Computed values

According to DFT-r2SCAN, Ni incorporated on an interfacial Al lattice site in a commensurate NiAl(110)/Ru(0001) heterostructure (substituting on the most compressed Al site, one antisite atom per 0.93 nm², matched at 8:15 surface cells, rotated by 30°, Ru strained by -0.2% and -2.2%) (remark: not checked against measurements; an idealized interface, with no sites tried inside the Ru) has a solute segregation energy, referenced to a substitutional site in bulk NiAl (negative values favour segregation) of -0.05 eV.
At the DFT-PBEsol level, Al substituting for Ni at the Σ3 (112)[1-10] symmetric tilt grain boundary in CsCl-type NiAl (one antisite atom per 0.80 nm²) (remark: not checked against measurements) shows a lowest segregation energy, referenced to a substitutional site in bulk NiAl (negative values favour segregation) of -0.50 eV.
According to DFT-PBEsol, P in place of Al at the NiAl(110) / TaN(0001) (WC-type, Ta-terminated) coincidence interface (one solute atom per 1.51 nm², matched at 13:20 surface cells, rotated by 16.1°, TaN strained by 1.5% and -0.6%) (remark: not checked against measurements; an idealized interface, with no sites tried inside the TaN) has a lowest segregation energy, referenced to a substitutional site in bulk NiAl (negative values favour segregation) of -1.55 eV.
At the DFT-PBEsol level, S substituting for Al at the metastable form of the coincidence interface of NiAl(110) with N-terminated wurtzite AlN(000-1) (one solute atom per 0.93 nm², matched at 8:11 surface cells, rotated by 12.4°, AlN strained by 3.7% and -2.7%) (remark: not checked against measurements; an idealized interface, with no sites tried inside the AlN; the clean interface may be only metastable) shows a lowest segregation energy, referenced to a substitutional site in bulk NiAl (negative values favour segregation) of -1.56 eV.
According to DFT-PBEsol, Al on the Ni site at the coincidence interface between NiAl(110) and O-terminated α-quartz SiO$_{2}$(0001) (one antisite atom per 1.74 nm², matched at 15:8 surface cells, rotated by 30°, SiO2 strained by 2.9% and 0.8%) (remark: not checked against measurements; an idealized interface, with no sites tried inside the SiO2; the partner has distorted) has a lowest segregation energy, referenced to a substitutional site in bulk NiAl (negative values favour segregation) of -2.55 eV.
At the DFT-r2SCAN level, Si substituting for Ni at the coincidence interface of NiAl(110) with bcc Ta(110) (substituting for Ni 1.1 Å from the interface plane, one solute atom per 0.70 nm², matched at 2:3 surface cells, rotated by 0°, Ta strained by 0.1% and 0.1%) (remark: not checked against measurements; an idealized interface, with no sites tried inside the Ta; a lower, rearranged form isn't counted) shows a solute segregation energy, referenced to a substitutional site in bulk NiAl (negative values favour segregation) of -0.81 eV.
At the RPBE+D4 level, S substituting for Ni at the coincidence interface of NiAl(110) with two sheets of graphene (one solute atom per 1.04 nm², matched at 9:20 surface cells, rotated by 30°, graphene strained by 0.8% and -1.2%) (remark: not checked against measurements; an idealized interface, with no sites tried inside the graphene; the solute relaxes over 1 Å off that site) shows a lowest segregation energy, referenced to a substitutional site in bulk NiAl (negative values favour segregation) of -2.50 eV.